{"compound": "intermetallic ScZn₁₇Al", "space_group": "R3m", "method": "DFT (r2SCAN)", "abs(CQ) for Al [MHz]": 1.33, "position of the highest-frequency peak in the aluminum NQR spectrum [MHz]": 0.400}
{"compound": "NpNBr", "space_group": "R3̄m", "method": "r2SCAN+rVV10", "effective mass of electrons [mₑ]": 1.20}
{"compound": "thallium vanadium oxide (TlV₄O₁₀)", "space_group": "P1̄", "method": "r2SCAN+U", "6s orbital population per Tl atom (occupied states)": 1.9, "barycentre of the filled part of the Tl 6s band referenced to the valence band edge Ev [eV]": -3.47, "6p orbital population per Tl atom (occupied states)": 0.4, "barycentre of the filled part of the Tl 6p band referenced to the valence band edge Ev [eV]": -4.62, "3d orbital population per V atom (occupied states)": 2.9, "barycentre of the filled part of the V 3d band referenced to the valence band edge Ev [eV]": -4.74}
{"compound": "Ti4TaRu", "space_group": "C2/m", "method": "DFT (r2SCAN)", "mean Bader basin volume V_Bader of Ti [Å3]": 12.2, "mean Bader basin volume V_Bader of Ta [Å3]": 23.6, "mean Bader basin volume V_Bader of Ru [Å3]": 25.5}
{"compound": "intermetallic Ba₁₂MgIn₇", "space_group": "R3̄", "method": "DFT (r2SCAN)", "atomic volume [Å³/atom]": 48}
{"compound": "yttrium manganese boride (Y₂MnB₆)", "space_group": "Pbam", "method": "DFT (r2SCAN)", "resistivity–mean free path product along the worst axis [×10⁻¹⁶ Ω m²]": 74.1}
{"compound": "BaSeS₂", "space_group": "C2/c", "method": "r2SCAN+rVV10", "effective mass of holes at 19° to the c-axis [mₑ]": 0.53, "m* of holes at 19° from the normal to (100) [mₑ]": 0.87, "hole effective mass along the b axis [mₑ]": 6.7}
{"compound": "intermetallic Sc₄AgAl₃", "space_group": "P4/mmm", "method": "DFT (r2SCAN)", "principal component of the electric field gradient at the silver site [×10²¹ V/m²]": -1.26, "asymmetry parameter of the electric field gradient at Ag": 0.00}